DFT results

We ran MACE-MPA-0 (machine-learned potential) on orthorhombic Al6 Co1 Cu3 Ni2 (#65) and found that its Hill shear modulus is 54.14 GPa, its Hill-averaged Young's modulus is 145.2 GPa and its Poisson's ratio νH in the Hill approximation is 0.341.
We ran SevenNet-l3i5 (machine-learned potential) on hexagonal Ba2 Ga3 Si1 (#187) and found that its Hill shear modulus is 17.22 GPa, its Hill-averaged Young's modulus is 45.06 GPa, its C11 is 67.75 GPa, its C12 is 24.81 GPa, its C13 is 29.55 GPa and its C33 is 51.09 GPa.
When rhombohedral ordered Cd₀.₆Zn₀.₄Se₀.₂Te₀.₈ (#160) is calculated with PET-MAD-S 1.6 (machine-learned potential), the Hill shear modulus is 18.21 GPa, the Hill-averaged Young's modulus is 47.83 GPa, the C11 is 69.16 GPa, the C12 is 29.37 GPa, the C13 is 26.75 GPa and the C33 is 80.39 GPa.
When cubic Ca1 O4 Y2 (#227) is calculated with HSE06, the Hill shear modulus is 51.90 GPa, the Hill-averaged Young's modulus is 136.1 GPa, the C11 is 169.8 GPa, the C12 is 95.56 GPa, the C44 is 65.00 GPa and the Poisson's ratio νH in the Hill approximation is 0.311.
When Ta5V2C7 (R-3m) is calculated with MACE-MPA-0 (machine-learned potential), the Hill shear modulus is 201.0 GPa, the Hill-averaged Young's modulus is 503.4 GPa, the C11 is 601.4 GPa, the C12 is 194.8 GPa, the C13 is 224.9 GPa and the C33 is 559.1 GPa.
We ran MACE-MPA-0 (machine-learned potential) on monoclinic Co1 Ge1 Zr2 (#11) and found that its Hill shear modulus is 42.97 GPa, its Hill-averaged Young's modulus is 115.6 GPa, its Poisson's ratio νH in the Hill approximation is 0.345, its aggregate compressional wave velocity VP is 5.015 km/s, its shear sound speed (polycrystalline) is 2.438 km/s and its Debye temperature from elastic wave velocities is 311.0 K.
We ran PET-OMat-S (machine-learned potential) on monoclinic ordered ZrW₀.₅Mo₀.₅Cr (#12) and found that its Hill shear modulus is 61.48 GPa, its Hill-averaged Young's modulus is 165.3 GPa, its highest Γ-point phonon frequency of the simulation cell is 319.8 cm⁻¹, its mixing energy relative to Zr₂WMo₃ and Zr₂WCr₃ in the R-3m structure is 4.982 meV/atom, its Poisson's ratio νH in the Hill approximation is 0.345 and its aggregate compressional wave velocity VP is 5.281 km/s.
When cubic Cl6 Na1 Rb2 Y1 (#225) is calculated with SevenNet-0 (machine-learned potential), the Hill shear modulus is 8.61 GPa, the Hill-averaged Young's modulus is 22.37 GPa, the C11 is 35.31 GPa, the C12 is 10.14 GPa, the C44 is 6.65 GPa and the Poisson's ratio νH in the Hill approximation is 0.299.
When Hg2Al3GaSe4 (Cm) is calculated with PET-MAD-S 1.6 (machine-learned potential), the Hill shear modulus is 10.28 GPa, the Hill-averaged Young's modulus is 26.01 GPa, the highest Γ-point phonon frequency of the simulation cell is 439.3 cm⁻¹, the mixing energy relative to HgGa₂Se₂ and HgAl₂Se₂ in the C2/m structure is -4.925 meV/atom, the Poisson's ratio νH in the Hill approximation is 0.266 and the aggregate compressional wave velocity VP is 2.492 km/s.
We ran MACE-MPA-0 (machine-learned potential) on Mn2Sn3Pb (Fmm2) and found that its Hill shear modulus is 28.79 GPa, its Hill-averaged Young's modulus is 71.52 GPa, its highest Γ-point phonon frequency of the simulation cell is 152.8 cm⁻¹, its mixing energy relative to MnSn₂ and MnPb₂ in the I4/mcm structure is 22.18 meV/atom, its Poisson's ratio νH in the Hill approximation is 0.242 and its aggregate compressional wave velocity VP is 3.126 km/s.
When monoclinic Al2 Nb2 Ta1 W3 (#5) is calculated with PET-OMAD-S (machine-learned potential), the Hill shear modulus is 88.38 GPa, the Hill-averaged Young's modulus is 230.5 GPa, the highest Γ-point phonon frequency of the simulation cell is 313.1 cm⁻¹, the mixing energy relative to Ta₃W₃Al₂ and Nb₃W₃Al₂ in the R32 structure is -0.367 meV/atom, the Poisson's ratio νH in the Hill approximation is 0.304 and the aggregate compressional wave velocity VP is 4.998 km/s.
We ran PET-OMAD-S (machine-learned potential) on rhombohedral Cu2 Mg4 Zn1 (#166) and found that its Hill shear modulus is 20.88 GPa, its Hill-averaged Young's modulus is 55.57 GPa, its C11 is 94.11 GPa, its C12 is 54.07 GPa, its C13 is 25.19 GPa and its C33 is 98.42 GPa.
When Hg3Zn2Te5 (C2) is calculated with Stillinger-Weber (force field), the Hill shear modulus is 16.40 GPa, the Hill-averaged Young's modulus is 44.00 GPa, the Poisson's ratio νH in the Hill approximation is 0.342, the aggregate compressional wave velocity VP is 3.069 km/s, the shear sound speed (polycrystalline) is 1.506 km/s and the Debye temperature from elastic wave velocities is 159.5 K.
When BaHfV2O8 (P-3m1) is calculated with r2SCAN, the Hill shear modulus is 31.07 GPa, the Hill-averaged Young's modulus is 81.43 GPa, the C11 is 137.6 GPa and the C12 is 69.40 GPa.
When monoclinic ordered Cu₂ZnSi₀.₅Ge₀.₅S₄ (#5) is calculated with PET-OMAD-S (machine-learned potential), the Hill shear modulus is 34.92 GPa, the Hill-averaged Young's modulus is 92.10 GPa, the highest Γ-point phonon frequency of the simulation cell is 477.8 cm⁻¹, the mixing energy relative to Cu₂ZnGeS₄ and Cu₂ZnSiS₄ in the I-4 structure is 1.286 meV/atom, the Poisson's ratio νH in the Hill approximation is 0.319 and the aggregate compressional wave velocity VP is 5.517 km/s.
When monoclinic Al1 C2 Ti3 V1 Zn1 (#8) is calculated with MACE-MPA-0 (machine-learned potential), the Hill shear modulus is 79.78 GPa, the Hill-averaged Young's modulus is 201.2 GPa, the highest Γ-point phonon frequency of the simulation cell is 632.2 cm⁻¹, the mixing energy relative to V₄ZnAlC₂ and Ti₄ZnAlC₂ in the P-6m2 structure is 3.688 meV/atom, the Poisson's ratio νH in the Hill approximation is 0.261 and the aggregate compressional wave velocity VP is 7.164 km/s.